First-principles data

| Formula | Symmetry | Case | Theory | Remark | Formation energy [eV] |
|---|---|---|---|---|---|
| SnSi2 | P3m1 | neutral Sn vacancy (site 2 of 2), 24-atom cell, Si-rich | DFT-r2SCAN | doubtful: it includes the strain energy of another functional's geometry | 4.29 |